r2SCAN gives an O atom (bonded to 2 In and 2 Ga; to 1 In and 2 Ga without the defect; 3.10 Å from the defect) at an O vacancy holding one H (charge +1; as H on metal; the missing O was bonded to 2 In and 1 Ga; nearest metals Ga at 1.9 Å, In at 2.2 Å, In at 2.4 Å, Ga at 3.0 Å and Ga at 3.4 Å) in amorphous In-Ga mixed oxide with a molar In-to-Ga ratio of 1:2 (remark: such values missed their lab check; a learned potential made the glass) a C_Q(¹⁷O) of 4.22 MHz and an EFG asymmetry parameter η of 0.56.